| crystal | case | method | remark | result |
|---|---|---|---|---|
| clean anatase TiO2(101) | surface Ti atom (bonded to H and 5 O; 0.7 Å below the adsorbate-free surface's top heavy atom) beside the adsorbed product of the step SiH3* → SiH2* + H* (earlier: SiH3(NiPr2) dissociates at its bond to NiPr2), adsorbed at an areal density of 0.86/nm² | r2SCAN on r2SCAN+rVV10 geometries | the product may have lower forms; less sure, as electrons probably drifted into a level that the hole pulls down | Bader charge of Ti with the core hole (hole charge included) 1.93 e |
| clean TiN(100) surface | surface Ti atom (bonded to 5 N, and to N of the adsorbate; 0.2 Å above the adsorbate-free surface's top heavy atom) beside the adsorbed product of the step SiMe3(NHSiMe3) → SiMe3* + NHSiMe3*, adsorbed at an areal density of 0.86/nm² | r2SCAN on r2SCAN+rVV10 geometries | the program warned about the relaxation's electronic state; the product may have lower forms | atoms-in-molecules (AIM) charge on Ti in the ground state 1.97 e; Bader charge of Ti with the core hole (hole charge included) 1.60 e |